Calculated properties

Within binary-encounter-Bethe (BEB) theory on G0W0 levels//ωB97X-D3(BJ), gaseous WF2Cl3 (name: trichlorodifluorotungsten) (remark: not checked against measurements) is found to have a peak total electron-impact ionization cross section of 16.5 Å² and an electron energy at the peak of the ionization cross section of 78 eV.

Within r2SCAN, an N vacancy with added H near the interface of Si2N2O on Si(001) (0.2 Å into the Si from interface 1) (remark: one site in one model; the defect moves or rebonds away from this site; includes a wider rearrangement of the stack; not checked against measurements) is found to have a binding energy (positive if bound) relative to a free H atom (charge 0 before and after) of 3.19 eV, a binding energy (positive if bound) relative to a free H atom (Fermi level at the VBM of Si) of 2.85 eV, a binding energy (positive if bound) relative to a free H atom (Fermi level at mid-gap of Si) of 3.19 eV and a binding energy (positive if bound) relative to a free H atom (Fermi level at the CBM of Si) of 2.96 eV.

CH3_ad on the IrAl(110) facet terminated by both Al and Ir and already bearing CH2CHCH2 at a surface density of 2.9 nm⁻² (cell cross-section 1.02 nm^2) was studied in optB88-vdW//rev-vdW-DF2 (remark: the same calculation in rev-vdW-DF2 missed its lab check on clean surfaces), where its adsorption energy (negative if bound) equals -2.03 eV and its change in adsorption energy from the clean surface (positive if weaker) equals -0.04 eV.

Within HSE06 ΔSCF on r²SCAN+rVV10 geometries, an F atom (in C4F5; bonded to C; F-C 1.36 Å) of reacted octafluorocyclobutane (split into C4F5 (on N and Si) and 3 × F (on Si)) on bare β-Si3N4 (0001) surface (coverage 0.67 × 10¹⁴ cm⁻²) (remark: its lab check passed, but had no case like this; the surface is metastable, as it has a lower form; other products may be lower) is found to have a core-level F 1s binding energy (from the vacuum level of the adsorbate-free surface, calibrated to one measured line) of 692.30 eV.

The etch step *Zr + *OH + HF(g) + H2O(g) → *Zr-F + H2O(g) + H2O(g) (HF turning OH into H2O, with H2O as the proton's relay) on hydroxylated monoclinic ZrO2(-111) with 2.3 terminal OH, 2.3 bridging OH and 2.3 H2O per nm² (supercell cross-section 1.33 nm²) was studied in r²SCAN+rVV10 (remark: not checked against measurements; a better way to the gas may need less; no saddle was found; the barrier from the intact adsorbed state is unknown), where its overall barrier (largest rise from any state to a later one, desorption included) equals 1.91 eV.

Within LAK on r²SCAN geometries, an O atom (bonded to 3 In and 1 Ga; 2.86 Å from the defect) at an O vacancy holding one H (charge +1; as H on metal; the missing O was bonded to 3 In and 1 Ga; nearest metals In at 2.1 Å, In at 2.3 Å, In at 2.3 Å, Ga at 2.4 Å and Ga at 3.7 Å) in amorphous In-Ga-Zn oxide (In:Ga:Zn = 3:2:1) (remark: such values missed their lab check; a learned potential made the glass) is found to have a quadrupole coupling C_Q of ¹⁷O of -1.61 MHz.

gaseous Co(CO)2(NO)(SMe2)⁻ (doublet, in loosely held pieces, anion of: dicarbonyl(dimethyl sulfide)(nitrosyl)cobalt) was studied in ωB97X-D3(BJ), where its shortest Co-C distance equals 1.763 Å, its Co-N distance equals 1.708 Å and its Co-S distance equals 4.691 Å.

The band of the antisymmetric Si-C stretch of CH3 bonded to Si (mixed with the rock of CH3 bonded to Si; skeletal bend at Si bonded to two C, N and O; one mode per cell) at the reacting site after the step O-H* + SiMe3(NEt2) → O-SiMe2(NEt2)* + CH4 on a-SiO2 (4.1 OH/nm²) (supercell cross-section 1.5 nm²) was studied in PBEsol (remark: such values missed their lab check in r2SCAN+rVV10; one small patch, and a learned potential made the glass; the product may have lower forms), where its harmonic wavenumber equals 785 cm-1.